Calculated properties

Formula & Space group & System & Functional & Remark & Result \\
\hline
Mn$_2$B & I4/mcm & sulfur on the boron site (S$_{B}$), 1 of 8 replaced & r²SCAN & - & energy of substitution 1.95 eV \\
CsCl-type RuSi & - & rhenium on the silicon site (Re$_{Si}$), 1 of 16 replaced & r²SCAN & - & energy of substitution 3.46 eV \\
InCdLiSe$_3$ & Cm & - & GGA-PBEsol & - & formation energy per atom -0.74 eV per atom \\
(100) In$_3$Pd$_2$Mg$_2$ surface & C2/m & d$_{slab}$ = 4.6 Å & GGA-PBEsol & - & vacuum work function 3.99 eV \\
Pt$_2$Se$_3$Te & Pm & - & r²SCAN+D3(BJ) & - & density of states within about 0.4 eV of the Fermi energy 0.276 states/eV per atom \\
Ti$_8$C$_4$NO$_3$ & R$\bar{3}$m & - & r²SCAN+D3(BJ) & - & density of states within about 0.4 eV of the Fermi energy 0.374 states/eV per atom \\
Mg2Pt6B & Fm-3m & neutral Mg-on-Pt antisite, 36-atom cell, from the pure elements & AM05 & doubtful: it includes the strain energy of another functional's geometry & defect formation enthalpy ΔH$_f$ -0.74 eV \\
palmierite-type V$_2$Sr$_3$O$_8$ & - & indium on the strontium site (In$_{Sr}$) (10-fold site), 1 of 6 replaced & r²SCAN+D3(BJ)-ATM & - & energy of substitution 5.93 eV \\
Fe$_{10}$O$_{11}$ & P$\bar{1}$ & osmium on the iron site (Os$_{Fe}$) (site 3 of 5), 1 of 20 replaced & r²SCAN & not the ground state & lattice constant a 5.100 Å; unit-cell edge length b 6.652 Å; unit-cell edge length c 6.854 Å; average bond length at the dopant site (6 nearest neighbors) 2.097 Å; relative change in volume per atom 0.655 % \\
Cu$_{12}$PtCo & R$\bar{3}$ & - & HSE & not the ground state & atomic volume 12.3 Å³/atom \\
BiY$_2$O$_2$ & I4/mmm & tantalum on the bismuth site (Ta$_{Bi}$), 1 of 5 replaced & rVV10 & doubtful: it includes the strain energy of another functional's geometry & energy of substitution 4.58 eV \\
BSi$_2$P & I$\bar{4}$2d & tin on the phosphorus site (Sn$_{P}$), 1 of 16 replaced & vdW-DF-cx & doubtful: it includes the strain energy of another functional's geometry & energy of substitution 2.70 eV \\